Simulation summary

According to RPBE, C1 Zr1 in No. 225 (tensile loading in the [111] direction, uniaxial stress state) (remark: not checked against measurements; in r2SCAN an instability sets in before the peak) has an engineering tensile strain at the peak stress of 35 %.

According to RPBE, Fe in Im-3m (in tension along [110], other stresses relaxed) (remark: not checked against measurements; functionals differ widely for this metal; in PBEsol an instability sets in before the peak) has an engineering tensile strain at the peak stress of 32.5 %.

According to PBEsol, C1 V1 in No. 225 (tensile loading in the [111] direction, uniaxial stress state) (remark: not checked against measurements; in r2SCAN an instability sets in before the peak) has an engineering tensile strain at the peak stress of 35 %.

According to PBEsol, Ni2Si in Pnma (Co2Si-type structure, axes b < a < c, in tension along [001], other stresses relaxed) (remark: not checked against measurements) has an engineering tensile strain at the peak stress of 14.4 %.

At the r2SCAN level, Al2 Mg1 O4 in No. 227 (spinel, [111] tension, all other stress components relaxed) (remark: not checked against measurements) shows an engineering tensile strain at the peak stress of 17.5 %.

At the PBEsol level, ZrAl3 in I4/mmm (D023 structure, in tension along [110], other stresses relaxed) (remark: not checked against measurements) shows an engineering tensile strain at the peak stress of 17.5 %.

At the PBEsol level, Al1 P1 in No. 216 (tensile loading in the [100] direction, uniaxial stress state) (remark: not checked against measurements; in r2SCAN an instability sets in before the peak) shows an engineering tensile strain at the peak stress of 32.5 %.

According to rev-vdW-DF2, Hf1 S2 in No. 164 (1T, tension along [0001], other stresses relaxed) (remark: not checked against measurements) has an engineering tensile strain at the peak stress of 12.5 %.

According to RPBE, O2 Ti1 in No. 141 (anatase, uniaxial-stress tensile loading along [001]) (remark: not checked against measurements; in r2SCAN an instability sets in before the peak) has an engineering tensile strain at the peak stress of 20 %.

At the PBEsol level, Be1 Cu1 in No. 221 (tensile loading in the [111] direction, uniaxial stress state) (remark: not checked against measurements; in r2SCAN an instability sets in before the peak) shows an engineering tensile strain at the peak stress of 25 %.

According to RPBE, In1 P1 in No. 186 (wurtzite phase, under uniaxial tensile stress in the [10-10] direction) (remark: not checked against measurements) has an engineering tensile strain at the peak stress of 16.4 %.

According to rev-vdW-DF2, Sb2 Te3 in No. 166 (tetradymite structure, uniaxial tensile stress along [0001]) (remark: not checked against measurements) has an engineering tensile strain at the peak stress of 11 %.